Calculated properties

Calculations on the reaction CHNH2* → NH2* + CH* on Co(0001) with rev-vdW-DF2 (remark: this method missed its lab check) yield an activation barrier from the adsorbed reactant of 0.77 eV.

With r2SCAN-D4/SMD//B3LYP-D4, we obtain for the aqueous cleavage of the Ge-O bond of GeF3-OSiH3 (a cluster model of SiGe's oxide) by H2O2 (keeping its O-O bond) (3 further explicit waters, etchant at 1 mol/L, associative path) (remark: this method missed its lab check; the change with temperature is unreliable) a log10 of the Eyring rate per bond in s⁻¹ (80 °C, 1 mol/L of etchant) of 6.1.

Calculations on Ba-substituted perovskite SrTiO3 (1 Ba on Sr sites per 4 formula units) ((001) film at -1% biaxial strain, space group P4mm, pseudocubic axes a ≤ b, single domain at 0 K and fixed strain) with PBEsol (remark: the same calculation in r2SCAN+rVV10 missed its lab check; for one orientation of the dopants; the cell is polar, so this may be a frozen ferroelectric's response; its symmetry isn't settled; omits the quantum motion that keeps real SrTiO3 non-polar) yield a permittivity between fields of ±1 MV/cm (normal to the film) of 56.6, a polarization induced by 1 MV/cm (normal to the film, in the stiffer sense) of 4.10 μC/cm² and an energy density stored at 1 MV/cm (normal to the film, in the stiffer sense) of 1.96 J/cm³.

Calculations on an added Mg atom in a-Al2SiO5 (charge +2, mean over cells) with r2SCAN+rVV10 on r2SCAN geometries (remark: not checked against measurements; a learned potential made the glass; a lower path may be missing) yield a barrier to migrate 10 Å from its lowest site of 2.07 eV.

Calculations on the reaction SiI* → I* + Si* on Si-terminated tetragonal MoSi2(112) with rev-vdW-DF2 (remark: this method missed its lab check; the surface itself rearranges) yield an activation barrier from the adsorbed reactant of 0.07 eV.

With r2SCAN+rVV10, we obtain for a 4-atom Mo cluster on bare Si0.5Ge0.5(100), with buckled dimers (p(2×2)) (lowest form found, unreacted with the surface) (remark: this method missed its lab check; may include a change of the surface itself; an atom lies within the surface; a much lower form may have been missed; rests on an intact structure that is metastable against reacting with the surface; the flat form isn't level) a binding energy per atom against isolated adatoms (positive if bound) of 0.63 eV, an energy to detach one atom as an isolated adatom of 0.87 eV, an energy per atom relative to the bulk metal of 1.51 eV, a binding energy per atom against free atoms (positive if bound) of 4.48 eV and an energy to split into adsorbed clusters of 2 and 2 atoms of 0.61 eV.

With PBEsol + non-self-consistent spin-orbit coupling, we obtain for a free-standing 1.26 nm diameter [110] nanowire of Pt in Fm-3m (23 atoms per repeat, 300 K, current along the wire) (remark: not checked against measurements) a ballistic conductance of 20.2 G₀, a ballistic conductance per cross-sectional area of 1.25 ×10¹⁵ S/m², a ratio to the bulk's ballistic conductance per area of 0.710 and a ratio to the bulk's conductivity (at the same constant relaxation time) of 0.439.

Calculations on a Cl atom (bonded to Si of the surface) of reacted Cl2 (split into CH3Cl (with CH3 from the slab, with no bond to the surface) and Cl (on Si)) on trimethylsilylated α-cristobalite SiO2(101) (2.4 OSiMe3/nm², 2.4 OH/nm²) (coverage 0.61 per nm²) with HSE06 ΔSCF on r2SCAN+rVV10 geometries (remark: its lab check passed, but had no case like this; one of several forms of this termination; other products may be lower) yield a core-level Cl 2p3/2 binding energy (from the vacuum level of the adsorbate-free surface, calibrated to one measured line) of 204.38 eV.

Calculations on atomic S on H/Si(100)-(2×1) with a single H bonded to every dimer atom (coverage 0.85 per nm²) with rev-vdW-DF2//r2SCAN+rVV10 (remark: not checked against measurements; a bond of the surface opens) yield an adsorption energy (negative if bound) of -4.45 eV.

With r2SCAN ΔSCF, we obtain for a Zr atom (bonded to 7 O at 1.99 to 2.52 Å; 3.1 Å into the orthorhombic Hf0.5Zr0.5O2 from the electrode's outer plane that the polarization points towards) in a stack of W(001)/orthorhombic Hf0.5Zr0.5O2/W(001) stack with 6.0 extra O atoms per nm² (remark: atoms' shifts narrowly missed their lab check; one small model of the interface; the stack has a lower, rebuilt form; a final state screened by an electron from the metal, up to 1 eV under the poorly screened one; the oxide's binding energies are probably too high) a difference of the Zr 3d binding energy from that of gaseous ZrF4 (the solid's counted from the Fermi level, and the gas's from the vacuum level) of -9.44 eV.

Calculations on the reaction Rh(EtCp)(chd)(g) + 9/4 CH3OH(g) → Rh(s) + 13/2 C2H4(g) + 9/4 CO(g) (chd: 1,3-cyclohexadiene) with r2SCAN+rVV10//rev-vdW-DF2 (remark: this method missed its lab check, putting depositions too far uphill) yield an electronic reaction energy of 5.64 eV, a reaction free energy with each gas at 1 bar (200 °C) of 0.69 eV, a reaction free energy with each gas at 1 bar (300 °C) of -0.22 eV and a reaction free energy with each gas at 1 bar (400 °C) of -1.13 eV.

Calculations on the reaction NH2* → NH* + H* (decomposition of an adsorbed fragment; the group's H moves to a surface C atom that is bonded to its site) at two bonded surface atoms (Si-NH2 and bare C) on 4H-SiC(11-20) that is otherwise covered with H (1.07 nm² cell) with r2SCAN+rVV10 yield a zero-point correction to the activation barrier of -0.16 eV and a zero-point correction to the reaction energy of -0.06 eV.

With RPBE, we obtain for diffusion of the Si self-interstitial along the coincidence interface of Si-terminated CoSi2(111) with β-Si3N4(0001) (matched at 4:1 surface cells, rotated by 0°, Si3N4 strained by -1.2% and -1.2%) (remark: the same calculation in r2SCAN missed its lab check; an idealized interface; the defect's lowest form includes an antisite, and might come apart) a segregation energy from the same defect in bulk CoSi2 (negative if bound) of -0.59 eV.

Calculations on an isolated neutral Fe–Pb atom pair (lowest electronic state found, relative to the separate atoms) with scalar-relativistic ωB97M-V (remark: not checked against measurements) yield an interaction energy (0.35 Å apart) of 7642.0 eV, an interaction energy (0.4 Å apart) of 5217.0 eV, an interaction energy (0.45 Å apart) of 3689.7 eV, an interaction energy (0.5 Å apart) of 2672.3 eV, an interaction energy (0.6 Å apart) of 1436.8 eV and an interaction energy (0.7 Å apart) of 803.5 eV.

Calculations on a perovskite CaTiO3 supercell of 8 formula units with 1 Ti replaced by Al and 1 H added interstitially (lowest arrangement found, stress-free, space group P1, pseudocubic axes a ≤ b ≤ c) with PBEsol on r2SCAN+rVV10 geometries (remark: not checked against measurements) yield a mean Born effective charge of H along a of 0.86 e, a mean Born effective charge of H along b of 0.35 e and a mean Born effective charge of H along c of 0.80 e.

Calculations on a F(P) center in ZB InP (charge +2, F relaxed off the site, no free-carrier scattering, 1e20 defects/cm³) with HSE06 (partly with r2SCAN force constants) + T-matrix and Boltzmann transport (remark: the same calculation in r2SCAN missed its lab check on dopants that give free carriers; rough, as a distortion around the defect is nearly unstable) yield a lattice thermal conductivity at 300 K (with only the defect's mass change) of 70.0 W/(m K).